SevenNet-0 (machine-learned potential) predicts that TaNb2HfO8 (space group Pmmm) has an E$_f$ of -2.75 eV/atom. DFT (r2SCAN) predicts that a neutral Se vacancy (site 4 of 5) in Zn$_6$MgSe$_5$Te$_2$ (space group R3m) (pure-element reservoirs, 42-atom supercell) has a defect formation energy of 3.80 eV. N12 gives a Bi substitutional on W in triclinic WCuO$_4$ (space group P$\bar{1}$) (sublattice concentration 1/4) (remark: not the ground state; doubtful: the moment doesn't fit the electron count, so bands are partly filled on this k-mesh) a total magnetic moment per cell of 1.726 Bohr magnetons and a highest spin magnetic moment among all atomic sites of 0.601 Bohr magnetons. DFT (PBEsol) gives a (0001) film of V4Mo (about 9 Å thick ({111} on the underlying cubic axes), with Ta for the outermost V) a mean nearest-neighbour (NN) spacing of 2.524 angstrom, a vertical distance between the top and bottom atoms of 7.698 angstrom and a distance from a substituted site to the nearest host atom in the film of 2.583 angstrom. DFT (r2SCAN) predicts that a neutral Ca vacancy in Ca2Pd2Cu4P5 (space group I4/mmm) (26-atom cell) has a N(E) within ~0.4 eV of E$_F$ of 0.336 states/eV per atom. hybrid DFT (HSE06) predicts that Rh substituting for Al (6-fold site) in delta-Pd2Al3 (space group P-3m1) (1 in 27) (remark: doubtful: it includes the strain energy of another functional's geometry) has a substitution energy E$_{sub}$ of 2.38 eV. DFT-LDA predicts that TiNiAl6 (space group C2) has a N(E) within ~0.4 eV of E$_F$ of 0.417 states/eV per atom. DFT (r2SCAN) gives La3PSe2 (space group Immm) a lattice parameter a of 4.293 angstrom, a unit-cell parameter b of 6.083 angstrom, a c of 12.99 angstrom, a D$_{calc}$ of 5.930 g/cm3, a mean nearest-neighbour (NN) spacing of 3.000 angstrom and a minimum interatomic distance of 2.956 angstrom. WC gives the (10-10) surface of AlGeO3 (space group P-31m) (4.2 Å film) an ionization energy of 6.55 eV. DFT (r2SCAN) gives the (110) surface of KTlSe3 (space group Cmc21) (12.0 Å film) an E$_{vac}$ − E$_{CBM}$ of 3.85 eV. DFT (r2SCAN) predicts that a (001)-oriented slab of PtCo$_2$ (≈11 Å thick, Co → Ni substitution at the outermost Co sites) has a N(E) within ~0.2 eV of E$_F$ of 0.953 states/eV per atom, a degree of spin polarisation around E$_F$ of -76.55 % and a highest spin magnetic moment among all atomic sites of 2.056 Bohr magnetons. r²SCAN+D3(BJ) predicts that S substituting for Se (site 1 of 8) in a sheet of Hf3Ti2Se8Te2 (1 in 16) has an E$_{vac}$ − E$_F$ of 5.23 eV.